DFT results

* C6H20N3O8P (space group P2_1): HSE06 calculated VBM–CBM gap 6.11 eV
* MgAlVO4 (space group Imma): r2SCAN+U D_calc 3.98 g/cm3
* Y2Ru4IrB4 (space group Fmmm): r²SCAN volume 13.7 Å^3/atom
* Ti2Fe3Ir (space group P6_3/mmc): r²SCAN absorptive part of the interband relative permittivity at 3 eV 18, absorptive part of the interband relative permittivity at 5 eV 8.4
* C14H28CoN2O16P4 (space group P-1): r2SCAN+rVV10 bulk modulus B0 18 GPa
* C13H13NO4 (space group C2): r2SCAN+rVV10 mean Bader atomic volume of carbon 9.9 Å^3, mean Bader atomic volume of hydrogen 6.6 Å^3, mean Bader atomic volume of oxygen 16.3 Å^3, mean Bader atomic volume of nitrogen 6.5 Å^3
* Ac2MgIrO6 (space group P2_1/c), Mössbauer hyperfine parameters of 193Ir: r²SCAN Ir isomer shift relative to Ir metal -0.99 mm/s
* HfP (space group R3m): r²SCAN mean net atomic charge of Hf from Bader analysis 1.73 e, mean net atomic charge of P from Bader analysis -1.73 e
* SrSi(PO4)2 (space group C2/m): r²SCAN electron effective mass 0.52 m0
* Ce2WC2 (space group P4_2/mnm): r²SCAN Fermi-level density of states 1.00 per eV per atom
* Cs2HgCl2F2 (space group I4/mmm): r2SCAN+rVV10 electron density-of-states effective mass 0.59 m0, effective density of states in the conduction band at 300 K 1.1e+19 per cm³, energy separation between the two lowest conduction bands 3.56 eV, mh 2.7 m0, hole DOS effective mass 4.7 m0, VB effective density of states at 300 K 2.5e+20 per cm³
* Cr2SbS2 (space group P2_1/m): r²SCAN (remark: metallic, and in good metals electrons carry most of the heat) Pugh's ratio B/G 1.26, longitudinal sound velocity 4.16 km s⁻¹, transverse acoustic velocity 2.58 km s⁻¹, mean sound velocity vm 2.85 km s⁻¹, Debye temperature (ΘD) 313 K, lower limit of lattice thermal conductivity 0.71 W/mK
* ScHf2Zr4 (space group R-3m): r²SCAN bare intraband plasma frequency ħω_p 3.14 eV, lowest principal unscreened plasma frequency 2.37 eV, lowest plasmon frequency 16.06 eV, localized surface plasmon resonance quality factor −ε1/ε2 at 633 nm 0.06, solar absorptivity of the opaque material 39 %, daylight transmittance of a 10 nm film 18 %
* Mg4AgIn7 (space group C2/m): r²SCAN mean net atomic charge of Mg from Bader analysis 1.42 e, mean net atomic charge of Ag from Bader analysis -0.64 e, mean net atomic charge of In from Bader analysis -0.72 e
* Y4RuAu (space group C2/c): r²SCAN (remark: metallic, and in good metals electrons carry most of the heat) Pugh's ratio B/G 2.43, longitudinal sound velocity 3.66 km s⁻¹, transverse acoustic velocity 1.88 km s⁻¹, mean sound velocity vm 2.11 km s⁻¹, Debye temperature (ΘD) 212 K, lower limit of lattice thermal conductivity 0.47 W/mK
* Mg2ZnMnO4 (space group I-42m): r2SCAN+U splitting between the top valence band and the next same-spin band 0.00 eV